Computed values

With B2GP-PLYP-D3(BJ)//ωB97X-D3(BJ), we obtain for BH$_{2}$(CF$_{3}$) → BH$_{2}$ + CF$_{3}$ (gas phase) (remark: not checked against measurements) a bond dissociation energy at 0 K of 4.31 eV.